{"formula": "BaSrRuO4", "sg": "I4mm", "case": "(100) surface, 9.7 Å film", "xc": "PBEsol", "mean density of states in a window of roughly ±0.2 eV centred on EF [states/eV per atom]": 0.686}